DFT results

Cs2Lu2Bi2S [#139], neutral vacant Bi site (Va_Bi), 35-atom simulation cell, with respect to the elemental phases | MACE-MPA-0 (machine-learned potential) | energy of formation 2.29 eV
Sc3RuPd2 [#123], neutral Sc-on-Ru antisite defect (Sc_Ru), 24-atom simulation cell, with respect to the elemental phases | DFT (PBEsol) | energy of formation 2.39 eV
MgPt2Ni [#123], neutral O interstitial (O_i), 32-atom simulation cell, with respect to the elemental phases | r2SCAN meta-GGA | energy of formation 1.89 eV
Ba5Pt2In [#69], neutral vacant Ba site (Va_Ba) (14-fold site), 32-atom simulation cell, with respect to the elemental phases | DFT (PBEsol) | energy of formation 0.67 eV
AgRhSnS4 [Imma], neutral S-on-Rh antisite, 28-atom cell, from the pure elements | PET-OMAD-S (machine-learned potential) | energy of formation 3.06 eV
Ti5NbIr6 [#71], neutral vacant Ir site (Va_Ir) (next to 5 Ir, 2 Nb and 6 Ti), 24-atom simulation cell, with respect to the elemental phases | r2SCAN+SOC (remark: doubtful: it includes the strain energy of another functional's geometry) | energy of formation 3.05 eV
Mg5Pt2 [#2], neutral vacant Mg site (Va_Mg) (next to 4 Mg and 4 Pt), platinum-rich, 28 atoms/cell | MACE-MPA-0 (machine-learned potential) | energy of formation 0.81 eV
Zr2AgAl [#123], neutral Al interstitial (Al_i), 32-atom simulation cell, with respect to the elemental phases | PET-OMAD-S (machine-learned potential) | energy of formation 1.88 eV
Zr4O [#221], neutral vacant Zr site (Va_Zr) (12-fold site), oxygen-rich, 40 atoms/cell | DFT (PBEsol) | energy of formation 1.22 eV
Zr2Sn3S5Se5 [#156], neutral vacant Zr site (Va_Zr) (next to 3 S and 3 Se), 45-atom simulation cell, with respect to the elemental phases | r2SCAN+rVV10 | energy of formation 7.27 eV
CdZn3Te4 [P-4m2], neutral Cd-on-Te antisite (next to 4 Zn), 32-atom cell, from the pure elements | r2SCAN+D3(BJ)-ATM+SOC (remark: doubtful: it includes the strain energy of another functional's geometry) | energy of formation 3.65 eV
ordered Cd0.25Hg0.25Zn0.5Te [#38], neutral Te interstitial (Te_i), 32-atom simulation cell, with respect to the elemental phases | DFT (PBEsol) | energy of formation 1.96 eV
Sn3Ge3Si8 [#1], neutral Sn interstitial (Sn_i), 42-atom simulation cell, with respect to the elemental phases | vdW-DF-cx (remark: doubtful: it includes the strain energy of another functional's geometry) | energy of formation 2.68 eV
Sr5Si2Bi [#140], neutral vacant Bi site (Va_Bi), 32-atom simulation cell, with respect to the elemental phases | r2SCAN meta-GGA | energy of formation 3.57 eV
ordered NbW0.5Mo0.5Si4 [#35], neutral vacant Nb site (Va_Nb) (site 1 of 2), 36-atom simulation cell, with respect to the elemental phases | DFT (PBEsol) | energy of formation 4.27 eV
YRhAl5 [P4/mmm], neutral Al vacancy (12-fold site), 56-atom cell, from the pure elements | HSE06 hybrid DFT (remark: doubtful: it includes the strain energy of another functional's geometry) | energy of formation 2.28 eV
BaLaNiBiO6 [#8], neutral vacant O site (Va_O) (site 2 of 4), 30-atom simulation cell, with respect to the elemental phases | DFT (PBEsol) | energy of formation 1.32 eV
TiNbMo2Al12 [#139], neutral vacant Mo site (Va_Mo), 32-atom simulation cell, with respect to the elemental phases | OFR2 (remark: doubtful: it includes the strain energy of another functional's geometry) | energy of formation 1.53 eV
TaW2Mo [Fm-3m], neutral W vacancy, 32-atom cell, from the pure elements | DFT (PBEsol) | energy of formation 3.66 eV
Pb5CdSe3Te3 [#25], neutral Te-on-Pb antisite defect (Te_Pb) (site 1 of 5), 24-atom simulation cell, with respect to the elemental phases | SevenNet-0 (machine-learned potential) | energy of formation 1.47 eV
In2Ga6N7As [P3m1], neutral N vacancy (site 4 of 7), 48-atom cell, from the pure elements | N12 (remark: doubtful: it includes the strain energy of another functional's geometry) | energy of formation 2.54 eV
PtPd2Ag3 [#164], neutral vacant Ag site (Va_Ag), 36-atom simulation cell, with respect to the elemental phases | DFT (PBEsol) | energy of formation 1.40 eV
Cu6SnO8 [Fm-3m], neutral Sn-on-Cu antisite, 30-atom cell, from the pure elements | PET-OMAD-S (machine-learned potential) | energy of formation -0.80 eV
ordered YSc0.75In0.25N2 [#160], neutral vacant N site (Va_N) (site 5 of 8), 48-atom simulation cell, with respect to the elemental phases | MACE-MPA-0 (machine-learned potential) | energy of formation 3.03 eV